O substituting for N at the (10-11) twin boundary in WC-type TaN, one solute atom per 0.90 nm² by DFT (PBEsol) (remark: not checked against measurements) → Rice-Wang change in the work of separation per solute atom (negative if embrittling) (solute at its most stable site on either fracture surface) -1.02 eV
Co substituting for Mo at the coincidence interface of tetragonal MoSi2(110) with β-Si3N4(0001), interfacial solute density of one atom per 0.53 nm², 3:1 surface cells in coincidence at 29.9°, Si3N4 side strained by 3.1% and 2.8% by DFT (PBEsol) (remark: the same calculation in r2SCAN missed its lab check; an idealized interface, with no sites tried inside the Si3N4; the fracture surfaces are metastable; includes a transfer of charge that parted faces wouldn't have) → Rice-Wang change in the work of separation per solute atom (negative if embrittling) (solute on the Si3N4 fracture surface) 3.84 eV
bcc Mo Σ11 (113)[1-10] symmetric tilt grain boundary containing Ru, one segregated atom for every 0.99 nm² of boundary by DFT (r2SCAN) (remark: only its sign was checked against measurements) → Rice-Wang change in the work of separation per solute atom (negative if embrittling) (solute at its most stable site on either fracture surface) 0.11 eV, change in the work of separation per area (solute at its most stable site on either fracture surface) 0.02 J/m²
Mn segregated to the coincidence interface between Ir(111) and Ti(0001), A = 1.02 nm² per solute, coincidence lattice of 16:13 surface meshes, azimuthal rotation 13.9°, Ti strained by 2.7% and 2.7% by DFT (PBEsol) (remark: the same calculation in r2SCAN missed its lab check; an idealized interface, with no sites tried inside the Ti; the interface's composition is only metastable; a lower structure may exist; the conductor would break within itself first) → Rice-Wang change in the work of separation per solute atom (negative if embrittling) (solute on the Ir fracture surface) 0.15 eV
CuAl2 (θ phase) (211) twin boundary with In on Al sites, one segregated atom for every 0.74 nm² of boundary by DFT (r2SCAN) (remark: not checked against measurements) → Rice-Wang change in the work of separation per solute atom (negative if embrittling) (solute left where the cleavage finds it) -0.34 eV, change in the work of separation per area (solute left where the cleavage finds it) -0.07 J/m², free-surface segregation energy from a substitutional site in bulk CuAl2 (negative if bound) (solute left where the cleavage finds it) -0.55 eV
V at the Σ7 (21-30)[0001] symmetric tilt grain boundary in hcp Ru, one solute atom per 0.61 nm² by DFT (r2SCAN) (remark: only its sign was checked against measurements; the host has moments that may be an artifact) → Rice-Wang change in the work of separation per solute atom (negative if embrittling) (solute at its most stable site on either fracture surface) 0.06 eV, change in the work of separation per area (solute at its most stable site on either fracture surface) 0.02 J/m²
Ni substituting for Ti at the coincidence interface of C54 TiSi2(001) with Si-terminated 3C-SiC(111), one solute atom per 0.59 nm², matched at 3:7 surface cells, rotated by 10.7°, SiC strained by 1.6% and 1%, with a the shortest axis and c the longest by DFT (PBEsol) (remark: the same calculation in r2SCAN missed its lab check; an idealized interface, with no sites tried inside the SiC) → Rice-Wang change in the work of separation per solute atom (negative if embrittling) (solute on the TiSi2 fracture surface) -0.37 eV
Ru substituting for Si at the coincidence interface of tetragonal MoSi2(110) with Ta-terminated WC-type TaN(0001), one solute atom per 0.71 nm², matched at 4:9 surface cells, rotated by 0.1°, TaN strained by 2.8% and 2.5% by RPBE (remark: the same calculation in r2SCAN missed its lab check; an idealized interface, with no sites tried inside the TaN; the conductor would break within itself first) → Rice-Wang change in the work of separation per solute atom (negative if embrittling) (solute on the TaN fracture surface) 0.12 eV